DFT results

MoCl$_5$ adsorbed on Mo(321) with an Cl precoverage of 7.2 nm⁻², simulation cell of 1.11 nm² in the surface plane | rev-vdW-DF2 (remark: the layer rearranges into a higher form than its reference, and a lower one may exist) | minimum Mo-Mo bond length between adsorbate and surface: 2.78 Å | shortest Cl–Mo bond length between adsorbate and surface: 2.45 Å | maximum Mo-Cl bond length within the adsorbate: 2.63 Å